Calculated properties

DFT-PBE run on BiPd in P6_3/mmc, (11-20)-oriented surface, 6.5 Å slab finished: work function = 4.35 eV
PBE+D3(BJ) run on NaBi3 in P63/mmc, (0001) surface, 8.4 Å film finished: work function = 3.62 eV
DFT-PBE run on NaLaAg2Zn2 in Cm, (010) surface, 4.7 Å film finished: work function = 3.02 eV
DFT-PBEsol run on Ru3Co in C2/m, (001) surface, 4.6 Å film finished: work function = 5.02 eV